Calculated properties

At the RPBE on r2SCAN geometries level, solute Zr atoms in platinum dialuminide (PtAl<sub>2</sub>) (Fm-3m, cubic) (chemical potentials bounded by the elemental phases or spontaneous vacancy formation, competing compounds not considered) (remark: the same calculation in r2SCAN missed its lab check) shows an activation energy for Al-vacancy-mediated diffusion at equilibrium under Pt-rich conditions, referenced to the most stable site of 1.55 eV and an activation energy for Al-vacancy-mediated diffusion at equilibrium under Al-rich conditions, referenced to the most stable site of 2.87 eV. At the transition-state theory on rev-vdW-DF2//r2SCAN+rVV10 level, the reaction O-H* + Si2Cl6 → O-Si(SiCl3)Cl2* + HCl (first ligand exchange; SiCl3 = trichlorosilyl) on GaAs(110), with one OH on each top Ga and one H on each top As (1.35 nm² cell) (remark: r2SCAN+rVV10 missed its lab check on barriers; a lower path may exist) shows a log rate (base 10, s⁻¹ per free site) with the gas at 1 Torr as the initial state, at 100 °C of 3.0, a log rate (base 10, s⁻¹ per free site) with the gas at 1 Torr as the initial state, at 200 °C of 2.1, a log rate (base 10, s⁻¹ per free site) with the gas at 1 Torr as the initial state, at 300 °C of 1.6 and a log rate (base 10, s⁻¹ per free site) with the gas at 1 Torr as the initial state, at 400 °C of 1.2. According to DFT (PBEsol), the band of the symmetric Ru-C stretch of CH bonded to two C and Ru (one mode per cell) at the reacting site after the step RuCp2 → C10H9Ru* + H* (RuCp2 dissociates at a C-H bond of a ring) on Ir(111)-(2×2)-O (fcc hollow, 1/4 ML) (computational cell 1.0 nm² in area) (remark: not checked against measurements; the product may have lower forms) has a per-cell infrared absorption intensity for light polarized normal to the surface of 0.0 km/mol. At the PBEsol on HSE06 geometries level, the P<sub>Si</sub>–F<sub>O</sub> center in sinoite (disilicon dinitride oxide) (charge -1, spin 1/2, about C1 symmetry, nucleus: Si with 1 O at 1.63 Å and 3 N at 1.70 to 1.73 Å, 4.7 Å from the atom with the most spin) (remark: this charge is never the stable one; the isotropic part lacks core polarization) shows an isotropic HFCC of ²⁹Si of -53.6 MHz and an anisotropic HF interaction constant b for ²⁹Si (defined by A∥ = a + 2b) of -2.38 MHz. At the r2SCAN meta-GGA level, an H atom (neighbours Zn at 1.68 Å (which has 3 O), In at 1.86 Å (4 O); nearest O at 2.72 and 2.79 Å) at an O vacancy holding two H (charge 0; as two H on metals; the missing O was bonded to 2 In and 1 Zn; nearest metals Zn at 1.8 Å, In at 1.9 Å, In at 2.4 Å, In at 3.1 Å and Zn at 3.6 Å) in In-Zn-O in the amorphous phase (In:Zn at. ratio 1:2) (remark: such values missed their lab check, which had only other elements; a learned potential made the glass) shows a ²H quadrupole coupling constant C_Q of 0.050 MHz and an asymmetry η<sub>Q</sub> of the quadrupole coupling tensor of 0.76. According to r2SCAN meta-GGA, an O vacancy with added S near the interface of amorphous HfO2 on amorphous SiO2 (0.3 Å into the amorphous HfO2 from interface 1) (remark: one site in one model; a metastable level in HSE06; the glass itself may hold the carrier; the same calculation in HSE06 missed its lab check) has a thermodynamic transition level ε(+1/0) relative to the valence band maximum of amorphous HfO<sub>2</sub> of 0.19 eV. According to r2SCAN with semicore states, an In atom (bonded to 5 O at 2.12 to 2.22 Å) in In-Zn-O in the amorphous phase (In:Zn at. ratio 5:1) (defect-free, melt-quenched sample 4) (remark: such values missed their lab check, which had only other elements; a learned potential made the glass) has a ¹¹⁵In quadrupole coupling C_Q (eQV_zz/h) of 225 MHz. At the HSE06 hybrid DFT level, the Sr<sub>Hf</sub>–C<sub>O</sub> center in baddeleyite-type hafnium dioxide (most favourable atomic arrangement for each defect charge) (remark: a charge isn't stable at this strain; not checked against measurements) shows a change in defect formation energy at +2% biaxial strain in the (001) plane for charge state -2, with the Fermi level at the VBM of -663 meV. At the HSE06 hybrid DFT level, H_i near the Si<sub>3</sub>N<sub>4</sub>/Al<sub>0.25</sub>Ga<sub>0.75</sub>N interfaces (polar faces of Al<sub>0.25</sub>Ga<sub>0.75</sub>N) (a-Si<sub>3</sub>N<sub>4</sub> on N-face Al<sub>0.25</sub>Ga<sub>0.75</sub>N(000-1), interface 2, 5.7 Å into the Si<sub>3</sub>N<sub>4</sub>, q = +1: bonded to 1 N, q = -1: bonded to 1 Si) (remark: one site in one model; its rebonding leaves an atom further out short of a bond; the H stays a proton, with its electrons on the stack's own atoms; this method missed its lab check) shows a Fermi contact coupling of 29Si at the atom carrying the most spin, charge state 0 of -848.7 MHz. At the PBEsol ΔSCF on r2SCAN+rVV10 geometries level, a surface O atom (bonded to H and Ti, and to Ga of the adsorbate; donating an H bond to O; 0.1 Å below the adsorbate-free surface's top heavy atom) beside the adsorbed product of the step O-H* + GaMe3 → O-GaMe2* + CH4 on hydroxyl-covered anatase TiO<sub>2</sub>(001) with a terminal OH density of 4.7 × 10¹⁴ cm⁻² (0.78 nm⁻² coverage) (remark: its lab check passed, but had no case like this; the real surface's full reconstruction is left out; the product may have lower forms) shows an O 1s binding energy (referenced to the vacuum level of the adsorbate-free surface, calibrated to one measured line) of 536.76 eV and an O 1s chemical shift referenced to the substrate's own O 1s line of 1.07 eV. According to r2SCAN+rVV10, t-phase ZrO<sub>2</sub> (space group P42/nmc) with 6.25 cation% Mg and 6.25 cation% W (zero stress, one Zr<sub>28</sub>Mg<sub>2</sub>W<sub>2</sub>O<sub>64</sub> special quasirandom structure (SQS)) (remark: this method missed its lab check; the tetragonal cell is distorted, and is tetragonal only on average) has an energy relative to the polar orthorhombic Pca2_1 phase of 8.4 meV per formula unit. According to r2SCAN ΔSCF on r2SCAN+rVV10 geometries, a Cl atom (bonded to Ta; one of 5 alike) of intact adsorbed TaCl5 on dimerized Si(100) (2×1) fully covered by NH<sub>2</sub>/H pairs, one per dimer, with the NH<sub>2</sub> groups in line along one side of the row (0.85 nm⁻² coverage) (remark: its lab check passed, but had no case like this; less sure, as electrons probably drifted into a level that the hole pulls down) has a Cl 2p3/2 binding energy (referenced to the vacuum level of the adsorbate-free surface, calibrated to one measured line) of 203.40 eV. According to r2SCAN on r2SCAN+rVV10 geometries, an isolated (0001)-oriented La<sub>2</sub>O<sub>3</sub> film with 6 cation layers, taken from the hexagonal P-3m1 structure (indexed on a 3.9 × 3.9 × 6.1 Å cell, 2×2 cell, bare, 1 Lu for La per 53 Å² cell, dopants in the middle layers) (remark: not checked against measurements) has a solution energy (taking up bixbyite Lu2O3 and giving off hexagonal La2O3) of 0.733 eV per Lu and an abs. change in face-to-face E<sub>vac</sub> offset (doped vs. undoped) of 0.23 eV. According to r2SCAN with semicore states, an In atom (bonded to 5 O at 2.05 to 2.14 Å) in In-Ga-O in the amorphous phase (In:Ga at. ratio 3:1) (defect-free, melt-quenched sample 8) (remark: such values missed their lab check, which had only other elements; a learned potential made the glass) has a ¹¹⁵In quadrupole coupling C_Q (eQV_zz/h) of -125 MHz. At the level of a mean-field microkinetic model on RPBE//rev-vdW-DF2 (worse than guessing on published processes), thermal ALD of NiSi on Ni/Si-terminated NiSi(010) (axes b < a < c) from Ni(Me-amd)2, then SiCl4, then H2 (doses: 10 Pa for 2 s then 100 Pa for 10 s then 100 Pa for 10 s, with 5 s purges, Me-amd: N,N'-dimethylacetamidinate) (remark: this model missed its lab check; may include a sideways shift of the top layer, which this method favours; growth from the precursor alone may be false; the precursor already loosens a ligand as it lands; the model has no sink for the precursor's carbon, so any that stays limits growth; saturation is unsure, as dense layers rebuild the surface; unlimited, CVD-like growth from an endless supply of gas, off the film's composition, with solid C favoured) shows a net areal density of Ni atoms added per cycle at 200 °C of 2.7 atoms/nm², a net areal density of Si atoms added per cycle at 200 °C of 0.00 atoms/nm², a net areal density of Ni atoms added per cycle at 300 °C of 270 atoms/nm², a net areal density of Si atoms added per cycle at 300 °C of 0.00 atoms/nm², a net areal density of Ni atoms added per cycle at 400 °C of 8000 atoms/nm² and a net areal density of Si atoms added per cycle at 400 °C of 0.00 atoms/nm². According to r2SCAN ΔSCF on HSE06 geometries, an O atom (bonded to 2 Ga at 1.85 to 1.86 Å and 1 Zn at 2.14 Å; 3.2 Å from the defect's centre; 3.5 Å into the amorphous InGaZnO4 from the interface) at an O vacancy with added S (charge 0; 0.7 Å into the amorphous InGaZnO4 from the interface) in a stack of a-SiO<sub>2</sub>/a-InGaZnO<sub>4</sub> stack (remark: atoms' shifts narrowly missed their lab check; one small model of the interface) has a ΔBE(O 1s) vs. the interior mean of defect-free amorphous InGaZnO<sub>4</sub> of 0.07 eV. According to HSE06 on r2SCAN geometries, the nearest metal to an H on metal at an O vacancy holding two H (charge 0) in amorphous 1:1:4 indium-gallium-zinc oxide (remark: such values missed their lab check; a learned potential made the glass; some sites include a lasting rearrangement of the glass) has a ⁶⁷Zn nuclear quadrupole coupling constant C_Q (mean absolute value, 7 sites with Zn in that position) of 14.9 MHz, a minimum absolute nuclear quadrupole coupling constant C_Q of zinc-67 among 7 sites where that atom is zinc of 9.9 MHz, an upper end of the range of ⁶⁷Zn C_Q magnitudes across 7 sites occupied by zinc of 20.4 MHz, a 1σ spread in the magnitude of C_Q(⁶⁷Zn) across 7 Zn sites of 3.7 MHz, an absolute ⁷¹Ga C_Q (mean of 4 sites where that metal is Ga) of 12.1 MHz and a lowest absolute value of e²qQ/h (C_Q) for ⁷¹Ga among 4 such sites occupied by gallium of 6.6 MHz. According to harmonic transition-state theory on RPBE//rev-vdW-DF2, CH<sub>3</sub>CH<sub>2</sub>CH<sub>2</sub>CH<sub>3</sub>* dissociating to CH<sub>3</sub>CH<sub>2</sub>CH<sub>2</sub>CH<sub>2</sub>* + H* on Al/Cu-terminated η2-CuAl(001) (b < c < a) has a log10 of the backward rate constant in site⁻¹ s⁻¹ at 300 °C and unit coverages of -0.3 and a log10 of the reactive sticking probability at 300 °C of -18.2. According to r2SCAN+rVV10, an Ir(001) top electrode / P4mm PbTiO<sub>3</sub>(001) / SrO-terminated SrRuO<sub>3</sub>(001) bottom electrode stack under short-circuit conditions (17 cation planes terminated by TiO<sub>2</sub>, cubic perovskite SrRuO<sub>3</sub> and fcc Ir electrodes strained to the film, abrupt, single domain, P pointing away from the top electrode, planes numbered from the top electrode) (remark: not checked against measurements) has an out-of-plane polar displacement of cations relative to anions in cation layer 1 of 0.24 Å, an out-of-plane polar displacement of cations relative to anions in cation layer 2 of 0.38 Å, an out-of-plane polar displacement of cations relative to anions in cation layer 3 of 0.29 Å, an out-of-plane polar displacement of cations relative to anions in cation layer 4 of 0.39 Å, an out-of-plane polar displacement of cations relative to anions in cation layer 5 of 0.29 Å and an out-of-plane polar displacement of cations relative to anions in cation layer 6 of 0.38 Å. According to HSE06 on r2SCAN geometries, a Ga atom (neighbours O at 1.84, 1.92 and 1.93 Å; nearest metal Ga at 2.85 Å; 3.09 Å from the defect) with the most spin in its sphere at an O vacancy holding one H (charge 0; as H on metal; the missing O was bonded to 1 In and 2 Ga; nearest metals Ga at 1.8 Å, Ga at 2.3 Å, Ga at 3.1 Å, In at 3.4 Å and Ga at 3.5 Å) in amorphous 1:2:1 indium-gallium-zinc oxide (remark: not checked against measurements; a learned potential made the glass; this method's Ga and In couplings were 30 to 70% too small in two measured radicals; the isotropic part lacks core polarization; this form is never the stable one in HSE06) has an a<sub>iso</sub> for ⁶⁹Ga of 4143 MHz, a smallest-magnitude principal component of the ⁶⁹Ga HFC tensor of 4061 MHz, a gallium-69 principal hyperfine parameter A of intermediate magnitude of 4061 MHz and a principal ⁶⁹Ga hyperfine coupling constant of largest magnitude of 4308 MHz. According to LAK on r2SCAN geometries, a Ga atom (bonded to 5 O; 2.56 Å from the defect) at an O vacancy with two H 2.1 and 4.1 Å away (charge +2; as one H on metal and a hydroxyl; the missing O was bonded to 1 In and 2 Ga; the metals nearest to the vacant site are Ga at 2.4 Å, In at 2.5 Å, Ga at 2.6 Å, In at 3.2 Å and In at 3.3 Å) in amorphous 3:2:1 indium-gallium-zinc oxide (remark: such values missed their lab check; a learned potential made the glass) has a C_Q (e²qQ/h) of ⁷¹Ga of 11.8 MHz. At the ωB97X-D3(BJ) level, the gas-phase ligand-exchange route leading from CrO<sub>2</sub>Cl<sub>2</sub> + SiH<sub>3</sub>N(CH<sub>3</sub>)<sub>2</sub> to CrO<sub>2</sub>(N(CH<sub>3</sub>)<sub>2</sub>)Cl + SiH<sub>3</sub>Cl shows an entropy change from separated reactants to the transition state on the singlet potential energy surface at 298 K and 1 bar of -206.1 J/(mol K) and a vibrational zero-point component of Δ‡H on the singlet PES referenced to the separated reactants of 8.6 kJ/mol. At the r2SCAN+rVV10 level, the reaction O-VO(OiPr)2* → O-VHO(OiPr)* + Me2C=O (β-hydride elimination; following O-H* + VO(OiPr)3 → O-VO(OiPr)2* + iPrOH; the grafted V is bonded to one O of the surface) on α-cristobalite SiO<sub>2</sub>(101) surface with a single-silanol density of 4.9 nm⁻² (slab model with a 1.63 nm² lateral cell) shows a TS distance between the V and H atoms that become bonded of 1.67 Å, a transition-state interatomic distance of the C–H bond broken in the reaction of 2.18 Å, a transition-state interatomic distance of the V–O bond broken in the reaction of 2.11 Å and a lower bound on the imaginary mode frequency at the first-order saddle point of 101 cm-1. At the HSE06 on r2SCAN+rVV10 geometries level, a freestanding SnO<sub>2</sub> thin film with (110) surfaces and 2 cation layers derived from the orthorhombic α-PbO<sub>2</sub>-type structure (Pbcn) (clean slab, indexed to a 4.7 × 5.7 × 5.2 Å bulk cell) (remark: not checked against measurements; the k-mesh can miss a band edge) shows an electron affinity E<sub>vac</sub> − E<sub>C</sub> (bulk E<sub>C</sub>, avg. of both faces) of 5.73 eV. At the rev-vdW-DF2 level, an ordered monolayer of the amine C8H19N (R-NH2 → RNH2*, R = octyl) on pristine NiAl(110) (grafting density 4.33 molecules/nm², 1 per simulation cell) (remark: not checked against measurements) shows a monolayer formation energy per molecule from the uncoated substrate and the vapor (negative values favorable) of -1.36 eV, a SAM formation energy per area vs the unfunctionalized surface and gas-phase precursor (favorable when negative) of -5.9 eV/nm² and a work function of the unfunctionalized surface of 4.97 eV. At the rev-vdW-DF2 level, the band of the skeletal bend at C bonded to O and W (mixed with the skeletal bend at C bonded to O, two Ru and W; skeletal bend at W bonded to five C and four Ru; the lower in wavenumber of 2 such; 2 modes per cell) at the reacting site before the step W(CO)5* → W(CO)4* + CO* (earlier: W(CO)6 dissociates at its bond to CO) on bare ruthenium (0001) substrate (computational cell 1.0 nm² in area) (remark: not checked against measurements) shows a per-cell infrared absorption intensity for light polarized normal to the surface of 1.9 km/mol. At the HSE06 hybrid DFT level, the point defect Pd<sub>Ti</sub> in tetragonal perovskite barium titanium oxide (remark: the perfect host is probably unstable at 0 K) shows a d<sub>min</sub>(Pd–O), q = 0 of 1.96 Å, an off-centre displacement of the Pd atom at charge 0 of 0.16 Å, a d<sub>min</sub>(Pd–O), q = -1 of 2.03 Å, an off-centre displacement of the Pd atom at charge -1 of 0.11 Å, a d<sub>min</sub>(Pd–O), q = -2 of 2.17 Å and an off-centre displacement of the Pd atom at charge -2 of 0.10 Å. According to harmonic transition-state theory on r2SCAN+rVV10//rev-vdW-DF2, the reaction Si3H8* → SiH3SiH2* + SiH3* on Si-terminated NiSi2(111) precovered with 5.2 CH2CHCH2 per nm² (1.15 nm² cell) (remark: the same calculation in rev-vdW-DF2 missed its lab check on clean surfaces' barriers; the layer has a lower arrangement that the search missed; the surface itself rearranges; the search may have missed a lower arrangement of the layer; no saddle, and the path may rise further) has a log10(s<sub>r</sub>) at 300 °C, with s<sub>r</sub> the reactive sticking coefficient without blocking by the layer of -22.8. At the G0W0@ωB97X-D3(BJ)//ωB97X-D3(BJ) level, gaseous Ni(OH)(dmamp) (name: (1-dimethylamino-2-methyl-2-propoxo)(hydroxo)nickel) (remark: not checked against measurements) shows an E<sub>B</sub> of occupied level 31 (numbered from the HOMO, degenerate levels grouped) of 15.1 eV, an E<sub>B</sub> of occupied level 32 (numbered from the HOMO, degenerate levels grouped) of 15.2 eV, an E<sub>B</sub> of occupied level 33 (numbered from the HOMO, degenerate levels grouped) of 15.4 eV, an E<sub>B</sub> of occupied level 34 (numbered from the HOMO, degenerate levels grouped) of 16.5 eV, an E<sub>B</sub> of occupied level 35 (numbered from the HOMO, degenerate levels grouped) of 16.7 eV and an E<sub>B</sub> of occupied level 36 (numbered from the HOMO, degenerate levels grouped) of 16.9 eV. At the DD-PBE0 on HSE06 geometries level, N on O's site next to W on Hf's site in HfZrO4 (Pc) (polar orthorhombic phase, Hf and Zr in alternate (001) planes, charge 0, spin 1/2, on the O site with 2 Hf and 1 Zr at a mean 2.11 Å, about C1 symmetry, nucleus: Zr with 7 O at 2.04 to 2.28 Å, 3.4 Å from the atom with the most spin) (remark: hardly checked against measurements for such a metal; the isotropic part lacks core polarization) shows a ⁹¹Zr anisotropic hyperfine coupling constant b (A∥ = a + 2b) of -0.86 MHz. According to ωB97X-D3(BJ), gaseous PCl2(hmds)⁺ (doublet, cation of: (bis(trimethylsilyl)amino)dichlorophosphine) has a vibrational zero-point energy of 6.424 eV. At the r2SCAN meta-GGA level, a Zn atom (neighbours O at 1.88, 1.89 and 1.94 Å; nearest metal Zn at 2.80 Å; 2.35 Å from the defect) at an O vacancy (charge +2; the missing O was bonded to 1 Ga and 3 Zn; nearest metals Zn at 1.8 Å, Zn at 2.1 Å, Zn at 2.3 Å, Ga at 2.5 Å and Zn at 3.2 Å) in Ga-Zn-O in the amorphous phase (Ga:Zn at. ratio 1:5) (remark: not checked against measurements; a learned potential made the glass; without the cell's charged background, about 0.2 eV higher per unit of positive charge; with the core hole its sign may differ) shows a Zn 1s binding energy shift in the initial-state approximation, relative to the Zn mean in the pristine film of 1.16 eV and a Zn 1s binding energy shift without final-state effects, relative to the same atom in the absence of the defect of 1.14 eV.